ordered FeCoPd2As1.5P0.5 (space group Fmm2) by r2SCAN+rVV10 -> volume 13 Å³/atom
Co4Cu (space group I4/m) by PBEsol+DMFT -> largest lasting moment of a d shell in the paramagnet 0.952 μB, largest instantaneous moment of a d shell 1.654 μB, mass enhancement of the quasiparticles 2.691
PbSn2ZnTe4 (space group Pmm2) by GGA-PBEsol -> formation energy -0.2 eV/atom
Ga2SSeTe (space group Cm) by GGA-PBEsol -> mean electron effective mass 0.14 m_e
Sc2Ru6B (space group Fm-3m) by LAK (remark: doubtful: it includes the strain energy of another functional's geometry) -> formation energy -0.3 eV/atom
Nb4Au (space group Fmmm), +1.2% uniaxial strain along [001] by PET-OMAD-S (machine-learned potential) -> volume 17 Å³/atom
B2CS (space group I-42d) by mBEEF -> hole mass (harmonic mean over directions) 0.333 m_e
Mn4AgC2As (space group P-6m2) by BEEF-vdW (remark: doubtful) -> density of states within about 0.2 eV of the Fermi level 0.471 states/eV per atom